AMSET without the carriers' screening of phonons (r2SCAN's bands fitted to HSE06's, with spin-orbit coupling) predicts that the strontium bismuth oxide SrBiO₃ (No. 146) has a mobility of electrons at 900 K by AMSET of 0.0 cm²/(V s), a peak power factor with electrons at 900 K by AMSET of 0.4 μW/(cm K²), a Seebeck coefficient with 10¹⁹ electrons per cm³ at 900 K by AMSET of -585 μV/K, a peak figure of merit with electrons at 900 K for an assumed lattice of 0.03, a mobility of electrons at 900 K by AMSET along the second-best axis of 0.0 cm²/(V s) and a rate at which polar phonons scatter electrons in the pure crystal at 900 K of 2221.0 per ps.
derived from Berry phases for the Born charges (r2SCAN+U) gives MnNb2O6 (Pbcn) a largest principal Born charge of Nb of 7.11 e.
r2SCAN meta-GGA predicts that YPt2Al2 (I4/mmm) has a formation energy of -1.22 eV per atom.
r2SCAN+rVV10 gives Sc₂CoCuSn₂ intermetallic (No. 26) a density of 6.70 g/cm³, an energy above competing phases of 68 meV/atom, a cohesive energy of 4.58 eV/atom and a states at Fermi level of 0.27 per eV per atom.
r2SCAN+U predicts that the rubidium iron oxide Rb₁₇Fe₅O₁₆ (No. 8) has a bulk modulus of 42 GPa.
r2SCAN meta-GGA gives Zr₈C₃N₂ (No. 12) a mean ε2 of the transitions between bands from 800 to 2500 nm of 28.3, a mean absorption of a small sphere in water from 700 to 1350 nm of 5.59 μm² per μm³ and a mean absorption of a small sphere in water from 400 to 700 nm of 18.0 μm² per μm³.
strained cells' levels (r2SCAN, without spin-orbit coupling) predicts that ordered Mg₀.₅Zn₀.₅S (No. 33) (temperature: 900, bands: hse06, carriers: holes, doping: 19) has a holes' deformation potential of 2.0 eV.
r2SCAN meta-GGA predicts that the (011̄5) surface of holmium sulfide Ho₄S₃ (No. 166) has a surface energy of 0.86 J/m².